DFT results

r2SCAN+rVV10 shifted to the HSE06 gap gives orthorhombic Cs4IBr3 in Cmmm a refractive index n (λ → ∞) of 1.64, an ε_∞ of 2.70, a n(589 nm) of 1.67, a birefringence in the long-wavelength limit of 0.001, a refractive-index anisotropy at 589 nm of 0.001 and an Abbe number V_d of 33.
r2SCAN shifted to the HSE06 gap gives orthorhombic LaMnInS3 in Pnma a refractive index n (λ → ∞) of 2.75, an ε_∞ of 7.58, a n(589 nm) of 3.22, a birefringence in the long-wavelength limit of 0.063, a refractive-index anisotropy at 589 nm of 0.289 and an E_onset (direct absorption, α = 1/μm) of 2.17 eV.